orthorhombic Ba₂Cu₃O₅ (Cmmm) was studied in PBEsol+DMFT at 600 K, paramagnetic, where its equal-time local moment from DMFT equals 0.910 Bohr magnetons and its long-time μ_loc (DMFT) equals 0.41 Bohr magnetons.
Within r²SCAN, hexagonal Fe₃Zn₄ (P6₃/m) is found to have a K_0 of 126 GPa.
cubic Pm₄Si₃ (I-43d) was studied in r²SCAN, where its atomic volume equals 26.5 A^3/atom.
Within the RPA on formation and cohesion (on r2SCAN's orbitals), titanium tin carbide MAX phase (remark: from hcp Ti and white Sn) is found to have an energy of formation from the elements within the RPA of -0.79 eV per atom.
monoclinic RbTe₈Zr₅ (C2/m) was studied in r2SCAN+rVV10, where its ΔE_f equals -1.13 eV per atom.
Within r²SCAN, cubic Cu₄MnSn (F-43m) is found to have a ΔE_f of -0.04 eV per atom.
Within HSE06, orthorhombic AlCrO₄Zn (Imma) is found to have a net spin moment of 0.00 Bohr magnetons per atom.
Within r2SCAN+U+rVV10, tetragonal Mg₄O₅V (I4/m) is found to have an elastic shear modulus of 131 GPa and an E-modulus of 315 GPa.
A (100) slab of Nowotny–Juza AsLiMg was studied in r²SCAN, where its E_surf equals 0.12 J/m2.
orthorhombic Ba₂O₇Sb₂ (Imma) was studied in r²SCAN, where its ΔE_f equals -2.24 eV per atom.
Within r²SCAN, Y3Ni2Si2 (Immm) is found to have an atomic volume of 20.1 A^3/atom.
orthorhombic Pt₄Si (Pbcm) (double counting: fixed, bands: r2scan, kelvin: 600) was studied in r2SCAN+DMFT at 600 K with a fixed double counting, paramagnetic, where its E_g (DMFT, paramagnetic) equals 0.0 eV, its m*/m_DFT from DMFT equals 1.07, its long-time μ_loc (DMFT) equals 0.04 Bohr magnetons and its equal-time local moment from DMFT equals 0.900 Bohr magnetons.
Within r²SCAN, orthorhombic AsCuGeSe (Pca2₁) is found to have a mass density of 5.54 g/cc, a formation energy ΔE_cp relative to the most competing phases of 7 meV/atom and a cohesive energy of 3.48 eV per atom.
AlZrN2 (P4/mmm) was studied in r²SCAN, where its net spin moment equals 0.00 Bohr magnetons per atom.
Within r²SCAN, cubic IrSc₂ (Fd-3m) is found to have a ΔE_f of -0.81 eV per atom.
Within r²SCAN, tetragonal Li₂Se₄SnSr (I-42m) is found to have a net spin moment of 0.00 Bohr magnetons per atom.